DFT results

zinc-blende boron phosphide (F-43m, cubic), arsenic substituting for boron (As_B), neutral, defect concentration 1 × 10²⁰ cm⁻³ by r2SCAN + T-matrix and Boltzmann transport (remark: this method missed its lab check; rough, as its electronic state depends on the k-points) -> average defect scattering rate of 1.5 THz phonons from mass contrast alone 0.16 ns⁻¹, average defect scattering rate of 2 THz phonons from mass contrast alone 0.58 ns⁻¹, average defect scattering rate of 3 THz phonons from mass contrast alone 4.3 ns⁻¹, average defect scattering rate of 4 THz phonons from mass contrast alone 27 ns⁻¹, average defect scattering rate of 6 THz phonons from mass contrast alone 250 ns⁻¹, average defect scattering rate of 8 THz phonons from mass contrast alone 84 ns⁻¹
wurtzite zinc oxide (P6_3mc, hexagonal), nitrogen substituting for oxygen (N_O), net charge -1 per defect, number density 1 x 10^20/cm^3, scattering by free charge carriers excluded by r2SCAN + T-matrix and Boltzmann transport (remark: this method missed its lab check on dopants that give free carriers; the longest shear waves are probably too slow) -> average defect scattering rate of 0.5 THz phonons from mass contrast alone 1.1e-05 ns⁻¹, average defect scattering rate of 1 THz phonons from mass contrast alone 0.00016 ns⁻¹
magnesium oxide (Fm-3m, cubic), strontium substituting for magnesium (Sr_Mg), neutral, defect concentration 1 × 10²⁰ cm⁻³ by r2SCAN + T-matrix and Boltzmann transport (remark: this method missed its lab check) -> average defect scattering rate of 2 THz phonons from mass contrast alone 0.84 ns⁻¹, average defect scattering rate of 3 THz phonons from mass contrast alone 7.5 ns⁻¹, average defect scattering rate of 4 THz phonons from mass contrast alone 69 ns⁻¹, average defect scattering rate of 6 THz phonons from mass contrast alone 120 ns⁻¹, average defect scattering rate of 8 THz phonons from mass contrast alone 32 ns⁻¹, average defect scattering rate of 12 THz phonons from mass contrast alone 20 ns⁻¹
zinc-blende silicon carbide, gallium substituting for carbon (Ga_C), 1 × 10^20 defects per cm^3, each with charge +2 and 3 unpaired electrons, no phonon scattering by free carriers by r2SCAN + T-matrix and Boltzmann transport (remark: this method missed its lab check on dopants that give free carriers; leaves out scattering by the defect's spin or reorientation) -> average defect scattering rate of 2 THz phonons from mass contrast alone 0.32 ns⁻¹, average defect scattering rate of 3 THz phonons from mass contrast alone 2.1 ns⁻¹, average defect scattering rate of 4 THz phonons from mass contrast alone 9.7 ns⁻¹, average defect scattering rate of 6 THz phonons from mass contrast alone 160 ns⁻¹, average defect scattering rate of 8 THz phonons from mass contrast alone 120 ns⁻¹, average defect scattering rate of 12 THz phonons from mass contrast alone 57 ns⁻¹
cubic indium oxide, yttrium substituting for indium (Y_In), In site with C2 symmetry, neutral charge state, defect concentration 1 × 10²⁰ cm⁻³ by HSE06 (partly with r2SCAN force constants) + T-matrix and Boltzmann transport (remark: the same calculation in r2SCAN missed its lab check) -> average defect scattering rate of 0.5 THz phonons from mass contrast alone 0.00074 ns⁻¹, average defect scattering rate of 1 THz phonons from mass contrast alone 0.012 ns⁻¹, average defect scattering rate of 1.5 THz phonons from mass contrast alone 0.061 ns⁻¹, average defect scattering rate of 2 THz phonons from mass contrast alone 0.21 ns⁻¹, average defect scattering rate of 3 THz phonons from mass contrast alone 1.5 ns⁻¹, average defect scattering rate of 4 THz phonons from mass contrast alone 6.2 ns⁻¹
ZB indium arsenide, scandium substituting for indium (Sc_In), neutral, defect concentration 1 × 10²⁰ cm⁻³ by HSE06 (partly with r2SCAN force constants) + T-matrix and Boltzmann transport (remark: the same calculation in r2SCAN missed its lab check) -> average defect scattering rate of 0.5 THz phonons from mass contrast alone 0.020 ns⁻¹, average defect scattering rate of 1 THz phonons from mass contrast alone 0.43 ns⁻¹, average defect scattering rate of 1.5 THz phonons from mass contrast alone 4.6 ns⁻¹, average defect scattering rate of 2 THz phonons from mass contrast alone 29 ns⁻¹
zinc-blende InP (F-43m), Hf on In's site, charge +1, no free-carrier scattering, 1e20 defects/cm³ by PBEsol (partly with r2SCAN force constants) + T-matrix and Boltzmann transport (remark: the same calculation in r2SCAN missed its lab check on dopants that give free carriers) -> average defect scattering rate of 0.5 THz phonons from mass contrast alone 0.020 ns⁻¹, average defect scattering rate of 1 THz phonons from mass contrast alone 0.67 ns⁻¹, average defect scattering rate of 1.5 THz phonons from mass contrast alone 18 ns⁻¹, average defect scattering rate of 2 THz phonons from mass contrast alone 13 ns⁻¹, average defect scattering rate of 3 THz phonons from mass contrast alone 1.5 ns⁻¹
zinc-blende GaSb (F-43m), F on Sb's site, neutral, F relaxed off the site, like an interstitial beside a vacancy, 1e20 defects/cm³ by r2SCAN + T-matrix and Boltzmann transport (remark: this method missed its lab check) -> average defect scattering rate of 0.5 THz phonons from mass contrast alone 0.038 ns⁻¹, average defect scattering rate of 1 THz phonons from mass contrast alone 0.66 ns⁻¹, average defect scattering rate of 1.5 THz phonons from mass contrast alone 6.0 ns⁻¹, average defect scattering rate of 2 THz phonons from mass contrast alone 28 ns⁻¹, average defect scattering rate of 3 THz phonons from mass contrast alone 18 ns⁻¹
diamond (carbon), substitutional chlorine dopant (Cl_C), 1 × 10^20 defects per cm^3, each with charge -1 and 2 unpaired electrons, no phonon scattering by free carriers by HSE06 (partly with r2SCAN force constants) + T-matrix and Boltzmann transport (remark: the same calculation in r2SCAN missed its lab check on dopants that give free carriers; leaves out scattering by the defect's spin or reorientation; from a small supercell, whose images affect the defect strongly) -> average defect scattering rate of 4 THz phonons from mass contrast alone 0.17 ns⁻¹, average defect scattering rate of 6 THz phonons from mass contrast alone 1.1 ns⁻¹, average defect scattering rate of 8 THz phonons from mass contrast alone 4.6 ns⁻¹, average defect scattering rate of 12 THz phonons from mass contrast alone 73 ns⁻¹, average defect scattering rate of 16 THz phonons from mass contrast alone 140 ns⁻¹, average defect scattering rate of 24 THz phonons from mass contrast alone 67 ns⁻¹
corundum-type gallium oxide, tin substituting for gallium (Sn_Ga), net charge +1 per defect, number density 1 x 10^20/cm^3, scattering by free charge carriers excluded by PBEsol (partly with r2SCAN force constants) + T-matrix and Boltzmann transport (remark: the same calculation in r2SCAN missed its lab check on dopants that give free carriers) -> average defect scattering rate of 1.5 THz phonons from mass contrast alone 0.17 ns⁻¹, average defect scattering rate of 2 THz phonons from mass contrast alone 0.69 ns⁻¹, average defect scattering rate of 3 THz phonons from mass contrast alone 10 ns⁻¹, average defect scattering rate of 4 THz phonons from mass contrast alone 29 ns⁻¹, average defect scattering rate of 6 THz phonons from mass contrast alone 22 ns⁻¹, average defect scattering rate of 8 THz phonons from mass contrast alone 20 ns⁻¹
cubic aluminum antimonide, tellurium substituting for antimony (Te_Sb), net charge +1 per defect, number density 1 x 10^20/cm^3, scattering by free charge carriers excluded by HSE06 (partly with r2SCAN force constants) + T-matrix and Boltzmann transport (remark: the same calculation in r2SCAN missed its lab check on dopants that give free carriers) -> average defect scattering rate of 0.5 THz phonons from mass contrast alone 0.00015 ns⁻¹, average defect scattering rate of 1 THz phonons from mass contrast alone 0.0030 ns⁻¹, average defect scattering rate of 1.5 THz phonons from mass contrast alone 0.031 ns⁻¹, average defect scattering rate of 2 THz phonons from mass contrast alone 0.19 ns⁻¹, average defect scattering rate of 3 THz phonons from mass contrast alone 0.26 ns⁻¹
zinc-blende AlAs (F-43m), H on As's site, charge +2, H relaxed off the site, no free-carrier scattering, 1e20 defects/cm³ by PBEsol (partly with r2SCAN force constants) + T-matrix and Boltzmann transport (remark: the same calculation in r2SCAN missed its lab check on dopants that give free carriers) -> average defect scattering rate of 0.5 THz phonons from mass contrast alone 0.018 ns⁻¹, average defect scattering rate of 1 THz phonons from mass contrast alone 0.30 ns⁻¹, average defect scattering rate of 1.5 THz phonons from mass contrast alone 1.5 ns⁻¹, average defect scattering rate of 2 THz phonons from mass contrast alone 5.6 ns⁻¹, average defect scattering rate of 3 THz phonons from mass contrast alone 41 ns⁻¹, average defect scattering rate of 4 THz phonons from mass contrast alone 88 ns⁻¹
2H-aluminum nitride, gold substituting for aluminum (Au_Al), 1 × 10^20 defects per cm^3, each with charge +1 and 3 unpaired electrons, no phonon scattering by free carriers by HSE06 (partly with r2SCAN force constants) + T-matrix and Boltzmann transport (remark: the same calculation in r2SCAN missed its lab check on dopants that give free carriers; leaves out scattering by the defect's spin or reorientation; from a small supercell, whose images affect the defect strongly) -> average defect scattering rate of 2 THz phonons from mass contrast alone 9.3 ns⁻¹, average defect scattering rate of 3 THz phonons from mass contrast alone 200 ns⁻¹, average defect scattering rate of 4 THz phonons from mass contrast alone 490 ns⁻¹, average defect scattering rate of 6 THz phonons from mass contrast alone 82 ns⁻¹, average defect scattering rate of 8 THz phonons from mass contrast alone 57 ns⁻¹, average defect scattering rate of 12 THz phonons from mass contrast alone 77 ns⁻¹
wurtzite beryllium oxide, zinc substituting for beryllium (Zn_Be), neutral, defect concentration 1 × 10²⁰ cm⁻³ by r2SCAN + T-matrix and Boltzmann transport (remark: this method missed its lab check) -> average defect scattering rate of 3 THz phonons from mass contrast alone 3.2 ns⁻¹, average defect scattering rate of 4 THz phonons from mass contrast alone 17 ns⁻¹, average defect scattering rate of 6 THz phonons from mass contrast alone 360 ns⁻¹, average defect scattering rate of 8 THz phonons from mass contrast alone 110 ns⁻¹, average defect scattering rate of 12 THz phonons from mass contrast alone 52 ns⁻¹, average defect scattering rate of 16 THz phonons from mass contrast alone 65 ns⁻¹
zinc-blende GaP (F-43m), Cu on Ga's site, charge -2, no free-carrier scattering, 1e20 defects/cm³ by PBEsol (partly with r2SCAN force constants) + T-matrix and Boltzmann transport (remark: the same calculation in r2SCAN missed its lab check on dopants that give free carriers; the change in the bonds probably reaches beyond the atoms calculated) -> average defect scattering rate of 0.5 THz phonons from mass contrast alone 8.7e-05 ns⁻¹, average defect scattering rate of 1 THz phonons from mass contrast alone 0.0016 ns⁻¹, average defect scattering rate of 1.5 THz phonons from mass contrast alone 0.011 ns⁻¹, average defect scattering rate of 2 THz phonons from mass contrast alone 0.058 ns⁻¹, average defect scattering rate of 3 THz phonons from mass contrast alone 0.93 ns⁻¹
ZnInGaO4 (R3m), Sn on In's site, ordered model, charge +1, no free-carrier scattering, 1e20 defects/cm³ by r2SCAN + T-matrix and Boltzmann transport (remark: this method missed its lab check on dopants that give free carriers; the real, disordered material conducts heat much less well) -> average defect scattering rate of 0.5 THz phonons from mass contrast alone 1.8e-05 ns⁻¹, average defect scattering rate of 1 THz phonons from mass contrast alone 0.00028 ns⁻¹, average defect scattering rate of 1.5 THz phonons from mass contrast alone 0.0017 ns⁻¹, average defect scattering rate of 2 THz phonons from mass contrast alone 0.0057 ns⁻¹, average defect scattering rate of 3 THz phonons from mass contrast alone 0.47 ns⁻¹, average defect scattering rate of 4 THz phonons from mass contrast alone 0.14 ns⁻¹
alpha-alumina, gold substituting for aluminum (Au_Al), net charge +2 per defect, number density 1 x 10^20/cm^3, scattering by free charge carriers excluded by HSE06 (partly with r2SCAN force constants) + T-matrix and Boltzmann transport (remark: the same calculation in r2SCAN missed its lab check on dopants that give free carriers) -> average defect scattering rate of 2 THz phonons from mass contrast alone 5.5 ns⁻¹, average defect scattering rate of 3 THz phonons from mass contrast alone 110 ns⁻¹, average defect scattering rate of 4 THz phonons from mass contrast alone 530 ns⁻¹, average defect scattering rate of 6 THz phonons from mass contrast alone 78 ns⁻¹, average defect scattering rate of 8 THz phonons from mass contrast alone 68 ns⁻¹, average defect scattering rate of 12 THz phonons from mass contrast alone 42 ns⁻¹
β-silicon nitride, phosphorus substituting for nitrogen (P_N), 6h N site, charge +1, 1 unpaired electron, no free-carrier scattering, 1e20 defects/cm³ by PBEsol (partly with r2SCAN force constants) + T-matrix and Boltzmann transport (remark: the same calculation in r2SCAN missed its lab check on dopants that give free carriers; leaves out scattering by the defect's spin or reorientation; this method makes the pure crystal's conductivity far too high; rough, as an atom is too loosely held to be harmonic) -> average defect scattering rate of 2 THz phonons from mass contrast alone 0.064 ns⁻¹, average defect scattering rate of 3 THz phonons from mass contrast alone 0.53 ns⁻¹, average defect scattering rate of 4 THz phonons from mass contrast alone 1.4 ns⁻¹, average defect scattering rate of 6 THz phonons from mass contrast alone 30 ns⁻¹, average defect scattering rate of 8 THz phonons from mass contrast alone 33 ns⁻¹, average defect scattering rate of 12 THz phonons from mass contrast alone 23 ns⁻¹
zinc-blende gallium arsenide, oxygen substituting for arsenic (O_As), 1E20 defects/cm3 of charge -1, O relaxes away from the ideal site, phonon scattering by carriers not included by r2SCAN + T-matrix and Boltzmann transport (remark: this method missed its lab check on dopants that give free carriers; rough, as a distortion around the defect is nearly unstable) -> average defect scattering rate of 0.5 THz phonons from mass contrast alone 0.0076 ns⁻¹, average defect scattering rate of 1 THz phonons from mass contrast alone 0.13 ns⁻¹, average defect scattering rate of 1.5 THz phonons from mass contrast alone 0.75 ns⁻¹, average defect scattering rate of 2 THz phonons from mass contrast alone 4.0 ns⁻¹, average defect scattering rate of 3 THz phonons from mass contrast alone 19 ns⁻¹, average defect scattering rate of 4 THz phonons from mass contrast alone 6.4 ns⁻¹
zinc-blende GeSi, tungsten substituting for silicon (W_Si), ordered structure, neutral charge state, 2 unpaired electrons, defect concentration 1×10²⁰ cm⁻³ by HSE06 (partly with r2SCAN force constants) + T-matrix and Boltzmann transport (remark: the same calculation in r2SCAN missed its lab check; leaves out scattering by the defect's spin or reorientation; from a small supercell, whose images affect the defect strongly; the real, disordered material conducts heat much less well) -> average defect scattering rate of 0.5 THz phonons from mass contrast alone 0.047 ns⁻¹, average defect scattering rate of 1 THz phonons from mass contrast alone 1.0 ns⁻¹, average defect scattering rate of 1.5 THz phonons from mass contrast alone 10 ns⁻¹, average defect scattering rate of 2 THz phonons from mass contrast alone 140 ns⁻¹, average defect scattering rate of 3 THz phonons from mass contrast alone 56 ns⁻¹, average defect scattering rate of 4 THz phonons from mass contrast alone 37 ns⁻¹
diamond cubic silicon, substitutional gallium dopant (Ga_Si), net charge -1 per defect, number density 1 x 10^20/cm^3, scattering by free charge carriers excluded by HSE06 (partly with r2SCAN force constants) + T-matrix and Boltzmann transport (remark: the same calculation in r2SCAN missed its lab check on dopants that give free carriers) -> average defect scattering rate of 1 THz phonons from mass contrast alone 0.062 ns⁻¹, average defect scattering rate of 1.5 THz phonons from mass contrast alone 0.37 ns⁻¹, average defect scattering rate of 2 THz phonons from mass contrast alone 1.5 ns⁻¹, average defect scattering rate of 3 THz phonons from mass contrast alone 28 ns⁻¹, average defect scattering rate of 4 THz phonons from mass contrast alone 75 ns⁻¹, average defect scattering rate of 6 THz phonons from mass contrast alone 36 ns⁻¹
cubic aluminum phosphide, antimony substituting for phosphorus (Sb_P), neutral, defect concentration 1 × 10²⁰ cm⁻³ by HSE06 (partly with r2SCAN force constants) + T-matrix and Boltzmann transport (remark: the same calculation in r2SCAN missed its lab check) -> average defect scattering rate of 1 THz phonons from mass contrast alone 0.46 ns⁻¹, average defect scattering rate of 1.5 THz phonons from mass contrast alone 3.4 ns⁻¹, average defect scattering rate of 2 THz phonons from mass contrast alone 20 ns⁻¹, average defect scattering rate of 3 THz phonons from mass contrast alone 210 ns⁻¹, average defect scattering rate of 4 THz phonons from mass contrast alone 72 ns⁻¹, average defect scattering rate of 6 THz phonons from mass contrast alone 50 ns⁻¹
m-hafnium oxide, niobium substituting for hafnium (Nb_Hf), net charge +1 per defect, number density 1 x 10^20/cm^3, scattering by free charge carriers excluded by HSE06 (partly with r2SCAN force constants) + T-matrix and Boltzmann transport (remark: the same calculation in r2SCAN missed its lab check on dopants that give free carriers; the host's anharmonic force constants fit less well than usual) -> average defect scattering rate of 1.5 THz phonons from mass contrast alone 0.26 ns⁻¹, average defect scattering rate of 2 THz phonons from mass contrast alone 0.85 ns⁻¹, average defect scattering rate of 3 THz phonons from mass contrast alone 6.1 ns⁻¹, average defect scattering rate of 4 THz phonons from mass contrast alone 24 ns⁻¹, average defect scattering rate of 6 THz phonons from mass contrast alone 37 ns⁻¹, average defect scattering rate of 8 THz phonons from mass contrast alone 49 ns⁻¹